Computed values

CuScSe<sub>2</sub> [P3m1] by PBEsol+U → hole conductivity effective mass (directional harmonic mean) 0.292 m_0
Mg2Pb2S2TeSe [Pm] by r2SCAN (remark: doubtful) → hole conductivity effective mass (directional harmonic mean) 0.347 m_0
In<sub>2</sub>Se<sub>5</sub> [Cc], under uniaxial strain of -3% in the [100] direction, other dimensions fixed by HLE16 → hole conductivity effective mass (directional harmonic mean) 1.805 m_0
CH2ClI [Pna21] by r2SCAN+D3(BJ) → hole conductivity effective mass (directional harmonic mean) 2.706 m_0
BN<sub>2</sub>Sc [R3m] by PBEsol → hole conductivity effective mass (directional harmonic mean) 2.596 m_0
CNNaO [Cm], in the unit cell of AgNCO by rVV10 (remark: doubtful) → hole conductivity effective mass (directional harmonic mean) 3.523 m_0
AlH<sub>6</sub>Lu [R-3m] by PBEsol (remark: doubtful) → hole conductivity effective mass (directional harmonic mean) 0.370 m_0
CrKO<sub>6</sub>Te [P312], external pressure of 5 GPa by LAK → hole conductivity effective mass (directional harmonic mean) 2.365 m_0, largest on-site spin moment 1.210 μ_B
Mg2Cd3S5 [I-4m2] by MS1 → hole conductivity effective mass (directional harmonic mean) 0.570 m_0
YAlO3 [Pnma] by PBEsol → hole conductivity effective mass (directional harmonic mean) 1.123 m_0
AgAsBaSr [F-43m] by HLE17 → hole conductivity effective mass (directional harmonic mean) 0.296 m_0, median energy of optical transitions 1.415 eV
Ba<sub>3</sub>O<sub>6</sub>PbSr<sub>2</sub> [C2] by PBEsol (remark: doubtful) → hole conductivity effective mass (directional harmonic mean) 1.045 m_0